Calculated properties

Within r²SCAN+rVV10, the reaction EtSH → SEt* + H* (by S-H scission; EtSH = ethanethiol) on a-HfO<sub>2</sub> with a surface OH coverage of 6.7 per nm² (1.19 nm² periodic slab model) (remark: this method missed its lab check on barriers; one patch of a glass that a learned potential made; other bonds change too) is found to have an E<sub>TS</sub> − E<sub>IS</sub>, with the adsorbed state as initial state (IS) of 0.37 eV and an apparent barrier (transition state vs. separated reactants) of -0.59 eV.

Interstitial Mn in 3C-SiC [F-43m] was studied in r²SCAN with HSE06 band edges (remark: a lower state may be missing; less sure for a partly filled d or f shell), where its (2+/+) charge transition level above the VBM equals 1.35 eV and its (2+/+) charge transition level below the CBM equals 0.88 eV.

Within r²SCAN ΔSCF on HSE06 geometries, a Y atom (bonded to 6 O at 2.14 to 2.45 Å; 3.6 Å into the amorphous Y2O3 from the interface) in a stack of a-Y<sub>2</sub>O<sub>3</sub>-coated a-SiO<sub>2</sub> (remark: atoms' shifts narrowly missed their lab check; one small model of the interface) is found to have an Y 3d chemical shift from the average binding energy in the bulk-like region of the amorphous Y<sub>2</sub>O<sub>3</sub> of 0.23 eV.

A C<sub>O</sub>-H<sub>i</sub> pair in alpha-quartz silica [P3<sub>2</sub>21] (charge 0, C1 symmetry, local vibrational mode: the highest of 2, mainly a stretch of C-H) was studied in PBEsol at r²SCAN's lattice, where its harm. freq. equals 3082 cm-1.

Within DFT (PBEsol), antipolar orthorhombic (Pbca) Hf0.5Zr0.5O2 with Be on 6.25% of the cation sites and compensating vacancies on 3.12% of the O sites (stress-free, one quasi-random Hf15Zr15Be2O62 cell) (remark: not checked against measurements) is found to have a total energy difference with respect to the polar Pca2_1 polymorph of 6.1 meV per formula unit.

Interstitial Ag in C [Fd-3m] was studied in DFT (r2SCAN) (remark: the spin is unsure; a lower state may be missing), where its no. of unpaired e⁻ (charge +1) equals 0.0, its no. of unpaired e⁻ (charge 0) equals 1, its no. of unpaired e⁻ (charge -1) equals 0.0 and its local magnetic moment on the Ag atom in charge state 0, within its PAW sphere equals 0.07 Bohr magnetons.

Within r²SCAN-D4/SMD//B3LYP-D4, the rupture of the Si–N bond of Si(NH<sub>2</sub>)<sub>3</sub>-NHSiH<sub>3</sub> (a molecular model of silicon nitride) by the HF<sub>2</sub>⁻ anion together with the NH<sub>4</sub>⁺ cation in water (with 3 extra water molecules treated explicitly, 1 mol L⁻¹ preassembled etchant, via an associative pathway) (remark: this method missed its lab check) is found to have a Gibbs free energy of the product complex relative to the separated reactants at 25 °C of -63.7 kJ mol⁻¹.

the gas-phase reaction HfBr(OMe)3 → Hf(OMe)3 + Br was studied in PBE0-D3(BJ), where its length of the Hf-Br bond to the dissociating ligand before dissociation equals 2.526 Å, its total Wiberg-Mayer bond order to the dissociating ligand equals 0.90, its compliance-based force constant of the bond that breaks equals 178 N/m, its Q<sub>Bader</sub>(L), L = leaving ligand, reactant geometry equals -0.68 e and its D<sub>e</sub> (frozen fragment geometries) equals 484 kJ mol⁻¹.

Within DFT (r2SCAN), a Ge dangling bond (backed by two O and one Ge) near the interface of GeO2 on Ge(001) (model 2) (1.2 Å into the amorphous GeO2 from interface 1, Fermi level at the VBM of Ge, against H2 molecules) (remark: one site in one model; not checked against measurements) is found to have a defect formation energy from the H-passivated site, charge state +1 of 0.59 eV, a defect formation energy from the H-passivated site, charge state 0 of 0.90 eV and a defect formation energy from the H-passivated site, charge state -1 of 1.04 eV.

Within B2GP-PLYP-D3(BJ)//ωB97X-D3(BJ), the gas-phase dissociation Sn(NMe2)3 → Sn(NMe2)2 + NMe2 (remark: not checked against measurements) is found to have a bond dissociation energy at 0 K of 0.78 eV.

Within ωB97M-V//ωB97X-D3(BJ), the gas-phase dissociative electron attachment e⁻ + TiOI → TiI⁻ + O (remark: not checked against measurements) is found to have a thermodynamic threshold (T = 0 K) of 5.64 eV.

A top Pb atom (originally bonded to 7 F) carrying 1 CH3 (the surface has 1 F fewer) on β-PbF2(111) (1.35 nm² cell) was studied in r²SCAN+rVV10, where its Bader net atomic charge (NAC) of Pb equals 1.23 e, its net Bader charge of all ligands equals -0.39 e, its outward displacement of the Pb atom equals -0.46 Å, its shortest Pb-surface bond distance, d<sub>min</sub> equals 2.41 Å and its number of surface atoms still bonded to the Pb atom equals 4.

Mo(C6H6)2 adsorbed on β-Si3N4(0001) with 6.0 NH2 and 6.0 NH per nm² (coverage 0.67 per nm², intact) was studied in r²SCAN+rVV10 (remark: not checked against measurements), where its binding energy to the surface (negative if bound) equals -0.61 eV.

The etch step (*Ge)(*GeH)2GeF + HF(g) + H2O(g) → (*Ge)(*GeH)GeF2 + *GeH2 + H2O(g) (HF breaking the Ge-Ge chain bond, with H2O as the proton's relay) on hydrogen-terminated germanium (110) with one Ge-H bond per top-layer atom (lateral cell size: 1.36 nm²) was studied in r²SCAN+rVV10 (remark: its k-points omit Γ, so the gap may be too wide), where its lowest unoccupied orbital energy ε<sub>LUMO</sub> of the slab relative to E<sub>vac</sub> (post-step, any volatile product removed) equals -3.23 eV.

Within CCSD(T)//ωB97X-D3(BJ), dissociative electron attachment to gas-phase IrO yielding O⁻ and Ir (remark: not checked against measurements; some of this molecule's thresholds have a large triples correction; includes a large, rough spin-orbit shift; a ground state's spin is unsure) is found to have a thermodynamic threshold (T = 0 K) of 3.24 eV.

P42/nmc tetragonal HfO<sub>2</sub> containing 12.5% scandium and 12.5% niobium on the metal sites (fully relaxed, single Hf<sub>24</sub>Sc<sub>4</sub>Nb<sub>4</sub>O<sub>64</sub> SQS) was studied in hybrid DFT (HSE06) (remark: the same calculation in r2SCAN+rVV10 missed its lab check; the tetragonal cell is distorted, and is tetragonal only on average), where its ⟨ε^S⟩, static relative permittivity equals 48.8, its smallest principal component of the clamped static dielectric tensor equals 17.9, its middle eigenvalue of the static dielectric tensor at fixed strain equals 59.0 and its largest principal static relative permittivity ε^S equals 69.6.

the reaction RuCl2(CO)3* → RuCl2(CO)2* + CO* on Ru/Si-terminated CsCl-type RuSi(110) was studied in harmonic transition-state theory on optB88-vdW//rev-vdW-DF2 (remark: the same calculation in rev-vdW-DF2 missed its lab check on barriers), where its log₁₀ of the forward rate constant k<sub>f</sub> (s⁻¹) at 200 °C equals 7.8, its log₁₀ of the forward rate constant k<sub>f</sub> (s⁻¹) at 300 °C equals 8.7, its log₁₀ of the forward rate constant k<sub>f</sub> (s⁻¹) at 400 °C equals 9.3, its base-10 logarithm of the per-site reverse rate constant in s⁻¹ at 300 °C and unit coverages equals 2.2 and its log10 of the reaction probability per gas-surface collision at 300 °C equals 0.0.

the reaction PtCl2(CO)2* + SiCl3* → PtCl(CO)2* + SiCl4* on Si-terminated PtSi(011) (axes b < a < c) was studied in RPBE//rev-vdW-DF2 (remark: this method puts whole depositions too far uphill; a pose with a barely broken bond is lower; a bond is so stretched that an adsorbate may be little more than its pieces), where its reaction energy with each species adsorbed separately equals -0.35 eV.

Within r²SCAN+rVV10, the reaction Si-H + HBr → Si-Br + H2 of one molecule with one Si-H bond in hydrogenated silicon nitride glass (SiN:H, H atomic fraction 20%) represented by Si<sub>44</sub>N<sub>62</sub>H<sub>26</sub> (local environment of one 1.48 Å bond selected for low product-state energy: target Si linked to 1 H and 3 N, outgoing H to 1 Si) (remark: not checked against measurements; the glass is a bond-switching model) is found to have an insertion energy of the intact molecule from the gas phase to a site beside the bond in the empty glass of -0.72 eV.

Within B2GP-PLYP-D3(BJ)//ωB97X-D3(BJ), the gas-phase dissociative electron attachment e⁻ + AlMe2(tBu) → AlMe(tBu)⁻ + CH3 (remark: not checked against measurements) is found to have a thermodynamic threshold (T = 0 K) of 2.47 eV.

Within r²SCAN+rVV10, a gain peak (mostly the symmetric B-H stretch of BH2 bonded to two Ge) in the infrared difference spectrum (after less before, reacting groups only, field normal to the surface, 20 cm-1 line width) of the step BH3(g) → BH2* + H* (at the two atoms of one dimer (bare Ge and bare Ge)) on clean (2 × 1) Si(001) surface (slab model with a cell area of 2.4 nm²) (remark: the product may have lower forms) is found to have a harm. freq. of 2514 cm-1.

NbCl<sub>5</sub> on clean RuAl(110) (associative (non-dissociative) adsorption at 1.00 nm⁻²) was studied in vdW-DF2 (remark: the same calculation in r2SCAN+rVV10 missed its lab check; at best metastable, as a reacted form is lower in r2SCAN+rVV10), where its binding energy to the surface (negative if bound) equals -2.21 eV.

Within rev-vdW-DF2, the reaction Mo(PF3)5* → Mo(PF3)4* + PF3* on Si-terminated hexagonal MoSi2(10-11) is found to have a Mo-P separation at the saddle point for the dissociating bond of 3.57 Å, an abs(ν<sub>imag</sub>) at the TS, rigid slab of 46 cm-1, a net Bader charge of the adsorbate at the transition state of -0.18 e and a change in forward activation energy on including zero-point energy of -0.04 eV.

Within PBE0-D3(BJ), gaseous ReCl3 (remark: a ground state's spin is unsure) is found to have a distance from the central Re to the ligand Cl atom of 2.242 Å, a central Re atomic charge from intrinsic atomic orbitals of 1.06 e and an atoms-in-molecules (AIM) charge of the central Re atom of 1.47 e.